When B-Ta2O5 [C2/c] is calculated with DFT-PBEsol, the calculated band gap is 3.1 eV. In experiments on Ta2O5 (phase not stated), the band gap is 3.9 eV.